DFT results

PrNi₄Ge in Cmmm was studied in DFT-PBE, where its shear modulus of elasticity equals 55.9 GPa and its Young modulus equals 148 GPa. Within DFT (r2SCAN), EuRh2Ge2 in I4/mmm is found to have a shear modulus of elasticity of 66 GPa and a Young modulus of 164 GPa. Zr₄AsP₃ in P3̄m1 was studied in DFT (r2SCAN), where its shear modulus of elasticity equals 81 GPa and its Young modulus equals 202 GPa. TaFeP in Pnma was studied in DFT-PBE, where its shear modulus of elasticity equals 144 GPa and its Young modulus equals 366 GPa. ZrTa3O6 in R-3 was studied in DFT (r2SCAN), where its shear modulus of elasticity equals 68 GPa and its Young modulus equals 178 GPa. MgBeMnO₄ in Pnma was studied in r2SCAN+U, where its shear modulus of elasticity equals 107 GPa and its Young modulus equals 265 GPa. protactinium diantimonide (PaSb₂) in P4/nmm was studied in r2SCAN+rVV10, where its shear modulus of elasticity equals 46 GPa and its Young modulus equals 119 GPa. Within DFT (r2SCAN), LuRu2CP in Cmcm is found to have a shear modulus of elasticity of 83 GPa and a Young modulus of 221 GPa. Within DFT-PBE, lead nickelate (PbNiO₃) in R3c is found to have a shear modulus of elasticity of 50 GPa and a Young modulus of 132 GPa. Within DFT (r2SCAN), ZrCoGa₅ in P4/mmm is found to have a shear modulus of elasticity of 63 GPa and a Young modulus of 161 GPa. Within r2SCAN+U, Fe3O(TeO3)3Cl in P21/c is found to have a shear modulus of elasticity of 40.4 GPa and a Young modulus of 101 GPa. Li₂IrCuZn₂ in P3m1 was studied in DFT (r2SCAN), where its shear modulus of elasticity equals 32 GPa and its Young modulus equals 86 GPa.